When the Ta(Hf)–V(O) complex in ordered Hf0.5Zr0.5O2 (space group Pc) (polar orthorhombic phase, Hf and Zr in alternate (001) planes, charge 0, spin 1/2, on the O site with 2 Hf and 2 Zr at a mean 2.19 Å, about C1 symmetry, nucleus: Zr with 6 O at 2.07 to 2.36 Å, 3.27 Å from the atom with the most spin) is calculated with HSE06 (remark: hardly checked against measurements for such a metal; the isotropic part lacks core polarization), the ⁹¹Zr anisotropic hyperfine coupling constant b (A∥ = a + 2b) is -2.23 MHz.